Computed values

reaction SiH3Cl* → SiH2Cl* + H* on Si-terminated PtSi(011) (axes b < a < c) precovered with 3.8 CH3 per nm², periodic surface cell of 1.58 square nanometres
functional: rev-vdW-DF2
Si-H distance in the transition state (breaking bond): 1.64 Å
magnitude of the transition state's imaginary frequency (rigid slab): 89 cm-1
net Bader charge on the adsorbate in the transition state: -0.27 e
zero-point correction to the forward barrier: -0.07 eV

dissociation of adsorbed Si₂H₆ to adsorbed SiH₃SiH₂ and H on Ru(0001) with 2.5 preadsorbed acetylacetonate ligands per nm², 1.59 nm² cell, acac: acetylacetonate
functional: rev-vdW-DF2
Si-H distance in the transition state (breaking bond): 2.13 Å
magnitude of the transition state's imaginary frequency (rigid slab): 351 cm-1
net Bader charge on the adsorbate in the transition state: 0.41 e
zero-point correction to the forward barrier: -0.05 eV

reaction Si3H8* → SiH3SiH2SiH2* + H* on Si-terminated MnP-type RhSi(011) (axes b < a < c) precovered with 4.4 CH2CHCH2 per nm², periodic surface cell of 1.58 square nanometres
functional: rev-vdW-DF2
remark: the layer rearranges into a higher form than its reference, and a lower one may exist
Si-H distance in the transition state (breaking bond): 1.98 Å
magnitude of the transition state's imaginary frequency (rigid slab): 236 cm-1
net Bader charge on the adsorbate in the transition state: 0.05 e
zero-point correction to the forward barrier: -0.06 eV

Si₃H₈* → SiH₃SiH₂SiH₂* + H* on Ru/Si-terminated RuSi(110) (CsCl-type) with 14.4 Si per nm² already adsorbed, periodic surface cell of 0.97 square nanometres
functional: rev-vdW-DF2
Si-H distance in the transition state (breaking bond): 1.76 Å
magnitude of the transition state's imaginary frequency (rigid slab): 299 cm-1
net Bader charge on the adsorbate in the transition state: -0.32 e
zero-point correction to the forward barrier: -0.10 eV

the reaction SiH* → H* + Si* on Si-terminated Mo3Si(110) precovered with 8.9 C per nm², 1.35 nm² cell
functional: rev-vdW-DF2
remark: the barrier may be far too high, as the path may not begin at the reactant's lowest pose; the surface itself rearranges; the layer rearranges into a higher form than its reference, and a lower one may exist; may include a further rebuilding of the surface
Si-H distance in the transition state (breaking bond): 2.17 Å
magnitude of the transition state's imaginary frequency (rigid slab): 214 cm-1
net Bader charge on the adsorbate in the transition state: -0.20 e
zero-point correction to the forward barrier: -0.06 eV

SiH₂Cl₂(ads) → SiHCl₂(ads) + H(ads) on Si-terminated NbSi₂(101̄2), CH₃O-precovered at 7.8 nm⁻², periodic surface cell of 1.53 square nanometres
functional: rev-vdW-DF2
remark: the saddle has no imaginary mode on a rigid slab; the surface itself rearranges; the layer rearranges into a higher form than its reference, and a lower one may exist
Si-H distance in the transition state (breaking bond): 1.88 Å
net Bader charge on the adsorbate in the transition state: -0.78 e
zero-point correction to the forward barrier: -0.07 eV